{"compound": "Zn2In2S5", "space_group": "P63mc", "method": "r²SCAN+rVV10 and r²SCAN", "strongest infrared line [cm-1]": 229, "strongest infrared line's intensity [km/mol]": 816, "total infrared intensity [km/mol]": 3113, "highest polar longitudinal frequency [cm-1]": 410}
{"compound": "Ba2SnS4", "space_group": "Ama2", "method": "r²SCAN+rVV10 and r²SCAN", "strongest infrared line [cm-1]": 228, "strongest infrared line's intensity [km/mol]": 292, "total infrared intensity [km/mol]": 2110, "highest polar longitudinal frequency [cm-1]": 367}
{"compound": "BaTi8O16", "space_group": "No. 2", "method": "r²SCAN+U and HSE06", "strongest infrared line [cm-1]": 244, "strongest infrared line's intensity [km/mol]": 5725, "total infrared intensity [km/mol]": 40614, "highest polar longitudinal frequency [cm-1]": 812}
{"compound": "americium(II) iodide (AmI2)", "space_group": "No. 14", "method": "r²SCAN+rVV10 and HSE06", "strongest infrared line [cm-1]": 84, "strongest infrared line's intensity [km/mol]": 37.4, "total infrared intensity [km/mol]": 167, "highest polar longitudinal frequency [cm-1]": 122}
{"compound": "K2SrP2O7", "space_group": "No. 14", "method": "DFT (r2SCAN)", "strongest infrared line [cm-1]": 1132, "strongest infrared line's intensity [km/mol]": 1302, "total infrared intensity [km/mol]": 6455, "highest polar longitudinal frequency [cm-1]": 1208}
{"compound": "Ba6PtRu2O12Cl2", "space_group": "No. 164", "method": "r²SCAN and HSE06", "strongest infrared line [cm-1]": 627, "strongest infrared line's intensity [km/mol]": 5622, "total infrared intensity [km/mol]": 13881, "highest polar longitudinal frequency [cm-1]": 775}
{"compound": "SrGeS3", "space_group": "No. 12", "method": "r²SCAN+rVV10 and r²SCAN", "strongest infrared line [cm-1]": 443, "strongest infrared line's intensity [km/mol]": 450, "total infrared intensity [km/mol]": 1591, "highest polar longitudinal frequency [cm-1]": 483}
{"compound": "magnesium aluminate (MgAl2O4)", "space_group": "No. 156", "method": "DFT (r2SCAN)", "strongest infrared line [cm-1]": 486, "strongest infrared line's intensity [km/mol]": 1125, "total infrared intensity [km/mol]": 4916, "highest polar longitudinal frequency [cm-1]": 859}